{"compound": "CaO (calcium oxide)", "system": "Co(Ca) defect", "method": "r²SCAN with HSE06 band edges", "spectral width of the emission at T = 300 K (e⁻ capture, initial q = +1) [eV]": 0.71}
{"compound": "ferroelectric orthorhombic HfO₂", "system": "Co(Hf) defect", "method": "r²SCAN with HSE06 band edges", "spectral width of the emission at T = 300 K (e⁻ capture, initial q = -1) [eV]": 0.68}
{"compound": "Sr₄Ta₂O₉ (strontium tantalum oxide)", "space_group": "P6₃/m", "system": "W(Ta) defect", "method": "r²SCAN with HSE06 band edges", "luminescence band width at 300 K for capture of a hole by the defect with charge 0 [eV]": 0.71}
{"compound": "TbTaO₄ (terbium tantalum oxide)", "space_group": "C2/c", "system": "W(Ta) defect", "method": "r²SCAN with HSE06 band edges", "remark": "further charges may be stable", "luminescence band width at 300 K for capture of a hole by the defect with charge 0 [eV]": 0.70}
{"compound": "Hf3GeO8", "space_group": "I-42m", "system": "V on Hf's site, site 4d at 0 0.5 0.25", "method": "r²SCAN with HSE06 band edges", "spectral width of the emission at T = 300 K (e⁻ capture, initial q = 0) [eV]": 0.74}
{"compound": "ferroelectric SrBi₂Ta₂O₉", "system": "W(Ta) defect", "method": "r²SCAN with HSE06 band edges", "remark": "further charges may be stable", "luminescence band width at 300 K for capture of a hole by the defect with charge 0 [eV]": 0.62}
{"compound": "Zr₃O₃N₂", "space_group": "Cm", "system": "Nb(Zr) defect, Wyckoff site 2a, x = 0.67, y = 0, z = 0.19", "method": "r²SCAN with HSE06 band edges", "luminescence band width at 300 K for capture of a hole by the defect with charge 0 [eV]": 0.57}
{"compound": "Ba₃(AsO₄)₂", "space_group": "R3̄m", "system": "W(As) defect", "method": "r²SCAN with HSE06 band edges", "luminescence band width at 300 K for capture of a hole by the defect with charge 0 [eV]": 0.82}
{"compound": "MgSe2O5", "space_group": "Pbcn", "system": "V on Mg's site", "method": "r²SCAN with HSE06 band edges", "luminescence band width at 300 K for capture of a hole by the defect with charge 0 [eV]": 0.63}
{"compound": "Hf3O3N2", "space_group": "Cmcm", "system": "Nb on Hf's site, site 8f at 0 0.14 0.56", "method": "r²SCAN with HSE06 band edges", "remark": "further charges may be stable", "luminescence band width at 300 K for capture of a hole by the defect with charge 0 [eV]": 0.61}
{"compound": "BaBi₂O₄ (barium bismuth oxide)", "space_group": "C2/m", "system": "Ba(Bi) defect, Wyck. 4i, x/a = 0.1, y/b = 0, z/c = 0.81", "method": "r²SCAN+rVV10 with HSE06 band edges", "remark": "further charges may be stable", "spectral width of the emission at T = 300 K (e⁻ capture, initial q = 0) [eV]": 0.52}
{"compound": "MgHf₂O₅ (magnesium hafnium oxide)", "space_group": "Cmcm", "system": "Nb(Hf) defect", "method": "r²SCAN with HSE06 band edges", "luminescence band width at 300 K for capture of a hole by the defect with charge 0 [eV]": 0.72}
{"compound": "B-Nb2O5", "space_group": "C2/c", "system": "interstitial Nb", "method": "r²SCAN with HSE06 band edges", "remark": "further charges may be stable", "luminescence band width at 300 K for capture of a hole by the defect with charge +4 [eV]": 0.70}
{"compound": "Sr₂GaNbO₆ (strontium gallium niobium oxide)", "space_group": "I4/m", "system": "Nb(Ga) defect", "method": "r²SCAN with HSE06 band edges", "remark": "further charges may be stable", "luminescence band width at 300 K for capture of a hole by the defect with charge +1 [eV]": 0.64}
{"compound": "MgBeSe2", "space_group": "I-42d", "system": "interstitial Mg", "method": "r²SCAN with HSE06 band edges", "remark": "further charges may be stable", "luminescence band width at 300 K for capture of a hole by the defect with charge 0 [eV]": 0.51}
{"compound": "HoTaO₄ (holmium tantalum oxide)", "space_group": "C2/c", "system": "W(Ta) defect", "method": "r²SCAN with HSE06 band edges", "remark": "further charges may be stable", "luminescence band width at 300 K for capture of a hole by the defect with charge 0 [eV]": 0.69}